DFT results

compound & system & functional & remark & initial-state In 1s core-level binding energy shift relative to the In average in the defect-free film [eV] & initial-state contribution to the In 1s binding energy shift, referenced to the same atom with no defect present [eV] \\
\hline
indium zinc oxide (amorphous, 5 In per 1 Zn) & In atom (bonded to 5 O; 3.44 Å from the defect) at an O vacancy holding one H (charge -1; as H on metal; the missing O was bonded to 3 In; nearest metals In at 1.8 Å, In at 2.1 Å, In at 2.4 Å, In at 3.4 Å and In at 3.6 Å) & DFT-r2SCAN & not checked against measurements; a learned potential made the glass; it may ionize in a larger cell; metals trap two of the electrons, and in HSE06 such forms are almost never as stable as charge +1; without the cell's charged background, about 0.2 eV higher per unit of positive charge; with the core hole its sign may differ & 0.41 & 0.00 \\
indium gallium oxide (amorphous, 1 In per 5 Ga) & In atom (bonded to 5 O; 2.91 Å from the defect) at an O vacancy (charge +2; the missing O was bonded to 3 Ga; nearest metals Ga at 1.6 Å, Ga at 2.0 Å, Ga at 2.1 Å, In at 2.9 Å and Ga at 3.6 Å) & DFT-r2SCAN & not checked against measurements; a learned potential made the glass; without the cell's charged background, about 0.2 eV higher per unit of positive charge; with the core hole its sign may differ & 0.22 & 0.31 \\
indium gallium oxide (amorphous, 2 In per 1 Ga) & In atom (bonded to 6 O; to 5 O without the defect; 2.59 Å from the defect) at interstitial H (charge -1; as a hydroxyl; nearest metals Ga at 2.4 Å, In at 2.6 Å, Ga at 2.8 Å, In at 3.0 Å and In at 3.1 Å) & DFT-r2SCAN & not checked against measurements; a learned potential made the glass; metals trap two of the electrons, and in HSE06 such forms are almost never as stable as charge +1; without the cell's charged background, about 0.2 eV higher per unit of positive charge; with the core hole its sign may differ & -0.43 & -0.16 \\
amorphous In-Ga-Zn oxide (In:Ga:Zn = 2:3:1) & In atom (bonded to 5 O; 3.78 Å from the defect) at an O vacancy holding two H (charge +2; as one H on metal and a hydroxyl; the missing O was bonded to 1 In and 2 Ga; nearest metals Ga at 1.9 Å, In at 1.9 Å, Ga at 3.1 Å, Ga at 3.2 Å and Ga at 3.6 Å) & DFT-r2SCAN & not checked against measurements; a learned potential made the glass; includes a lasting rearrangement of the glass; without the cell's charged background, about 0.2 eV higher per unit of positive charge; with the core hole its sign may differ & 0.05 & 0.09 \\
amorphous In-Ga-Zn oxide (In:Ga:Zn = 3:1:1) & In atom (neighbours O at 2.10, 2.19, 2.21 and 2.24 Å; H at 1.74 Å; nearest metal In at 3.33 Å; 1.74 Å from the defect) at an O vacancy holding two H (charge 0; as two H on metals; the missing O was bonded to 1 In and 2 Ga; nearest metals Ga at 2.0 Å, Ga at 2.2 Å, In at 2.7 Å, In at 3.4 Å and In at 3.6 Å) & DFT-r2SCAN & not checked against measurements; a learned potential made the glass; with the core hole its sign may differ & -0.36 & -0.10 \\
amorphous In-Ga-Zn oxide (In:Ga:Zn = 5:1:6) & In atom (bonded to 6 O; 2.97 Å from the defect) at interstitial H (charge +1; as a hydroxyl; nearest metals Zn at 2.4 Å, In at 2.5 Å, In at 2.6 Å, In at 2.7 Å and In at 3.0 Å) & DFT-r2SCAN & not checked against measurements; a learned potential made the glass; the structure isn't a minimum in HSE06; without the cell's charged background, about 0.2 eV higher per unit of positive charge; with the core hole its sign may differ & 0.13 & 0.27 \\
indium gallium oxide (amorphous, 1 In per 2 Ga) & In atom (bonded to 6 O; 3.98 Å from the defect) at interstitial H (charge -1; as a hydroxyl; nearest metals In at 2.5 Å, In at 2.5 Å, Ga at 2.5 Å, Ga at 2.6 Å and In at 2.6 Å) & DFT-r2SCAN & not checked against measurements; a learned potential made the glass; metals trap two of the electrons, and in HSE06 such forms are almost never as stable as charge +1; without the cell's charged background, about 0.2 eV higher per unit of positive charge; with the core hole its sign may differ & -0.28 & -0.07 \\
amorphous In-Ga oxide (In:Ga = 3:1) & In atom (bonded to 6 O; 3.69 Å from the defect) at interstitial H (charge +1; as a hydroxyl; nearest metals Ga at 2.5 Å, In at 2.5 Å, In at 2.6 Å, In at 2.6 Å and In at 3.1 Å) & DFT-r2SCAN & not checked against measurements; a learned potential made the glass; without the cell's charged background, about 0.2 eV higher per unit of positive charge; with the core hole its sign may differ & 0.02 & -0.03 \\